Simulation summary

| Crystal | Case | Theory | Remark | C IAO charge (ground state) [e] |
|---|---|---|---|---|
| SiO$_{2}$ on the polar planes of SiC (4H polytype, model 3) | C atom (bonded to 3 Si at 1.96 to 1.97 Å; 0.0 Å from the defect's centre; 0.4 Å into the amorphous SiO2 from the interface at the Si face (0001) of 4H-SiC) at a C dangling bond (backed by three Si, a C adatom on the hollow site) (charge 0; spin moment 1 μB; 0.4 Å into the amorphous SiO2 from the interface at the Si face (0001) of 4H-SiC) in a stack | DFT-HSE06 | one small model of the interface | -0.66 |